DFT results

1. monoclinic CaMg2S3 (C2/c, #15): DFT (r2SCAN) (remark: doubtful) electron band mass 0.46 m_0
2. Ba4Au2BiP (Pmmm): DFT (PBEsol) polycrystalline shear modulus in the Voigt-Reuss-Hill approximation 21.51 GPa, VRH Young's modulus 54.54 GPa, second-order elastic constant C11 66.06 GPa, second-order elastic constant C12 27.43 GPa, second-order elastic constant C13 22.85 GPa, second-order elastic constant C33 73.92 GPa
3. triclinic Mg2Ag3PdAl4 (P1, #1), uniaxial ε_[100] = +2.4%, ε_⊥ = 0: DFT (r2SCAN) density of states within about 0.2 eV of the Fermi energy 0.276 states/eV per atom, ΔE vs. the undeformed cell 4.420 meV atom⁻¹, uniaxial tensile stress (negative in compression) 3.094 GPa
4. Cu4Al4Se7S (Imm2): DFT (PBEsol) reciprocal of the direction-averaged inverse hole effective mass 0.323 m_0
5. ScInCS (P2/m), +1.5% uniaxial strain along [001]: LAK density of states within about 0.2 eV of the Fermi energy 0.092 states/eV per atom
6. orthorhombic Mo2RhPt (Cmmm, #65): TPSS density of states within about 0.2 eV of the Fermi energy 0.730 states/eV per atom, average v_F 4.665 10⁵ m/s
7. monoclinic ordered BeZn0.5Hg2.5S4 (C2, #5): hybrid DFT (HSE06) computed minimum direct band gap 1.698 eV
8. Cl (C2/m): rVV10 computed minimum direct band gap 1.116 eV